First-principles data

BaIrIn3 intermetallic (I4mm)
functional: DFT (r2SCAN)
width of hyperbolic range: 0.00 eV
mean interband ε2 from 800 to 2500 nm: 35

CaGeSi (P2/m)
functional: DFT (r2SCAN)
width of hyperbolic range: 0.10 eV
mean interband ε2 from 800 to 2500 nm: 1.8

TiCu5Sn2 (P4/mmm)
functional: DFT (r2SCAN)
width of hyperbolic range: 0.00 eV
mean interband ε2 from 800 to 2500 nm: 28

HfZr2 intermetallic (Cmcm)
functional: DFT (r2SCAN)
width of hyperbolic range: 0.00 eV
mean interband ε2 from 800 to 2500 nm: 41

ordered Hf0.5Zr0.5Cu (P4/mmm)
functional: DFT (r2SCAN)
width of hyperbolic range: 0.00 eV
mean interband ε2 from 800 to 2500 nm: 39

Sc6CuAu5 intermetallic (Cmmm)
functional: DFT (r2SCAN)
width of hyperbolic range: 0.00 eV
mean interband ε2 from 800 to 2500 nm: 22

MgGa2 intermetallic (P6/mmm)
functional: DFT (r2SCAN)
width of hyperbolic range: 0.00 eV
mean interband ε2 from 800 to 2500 nm: 52

titanium vanadium nitride (Ti4VN4) (I4/m)
functional: DFT (r2SCAN)
width of hyperbolic range: 0.00 eV
mean interband ε2 from 800 to 2500 nm: 43

ScCuZn (P-6m2)
functional: DFT (r2SCAN)
width of hyperbolic range: 0.00 eV
mean interband ε2 from 800 to 2500 nm: 44

LaPd8Au4 (I4/mmm)
functional: DFT (r2SCAN)
width of hyperbolic range: 0.00 eV
mean interband ε2 from 800 to 2500 nm: 37

strontium iridium indium antimonide (Sr2Ir4InSb3) (P-4m2)
functional: DFT (r2SCAN)
width of hyperbolic range: 0.00 eV
mean interband ε2 from 800 to 2500 nm: 37

BaRhIn4 intermetallic (Cmcm)
functional: DFT (r2SCAN)
width of hyperbolic range: 0.00 eV
mean interband ε2 from 800 to 2500 nm: 49

TiTaPt2 intermetallic (P4/mmm)
functional: DFT (r2SCAN)
width of hyperbolic range: 0.00 eV
mean interband ε2 from 800 to 2500 nm: 25

Sr2MgSn8 intermetallic (P4/mmm)
functional: DFT (r2SCAN)
width of hyperbolic range: 0.00 eV
mean interband ε2 from 800 to 2500 nm: 63

BaRhIrGa2 (I-4m2)
functional: DFT (r2SCAN)
width of hyperbolic range: 0.00 eV
mean interband ε2 from 800 to 2500 nm: 34

AuSb2As (Pmm2)
functional: DFT (r2SCAN)
width of hyperbolic range: 0.00 eV
mean interband ε2 from 800 to 2500 nm: 62